First-principles data

Crystal & Space group & Theory & Theoretical band gap [eV] \\
\hline
cubic cesium platinum gold oxide (Cs$_{2}$PtAuO$_{6}$) & Fm$\bar{3}$m & PBEsol & 0.00 \\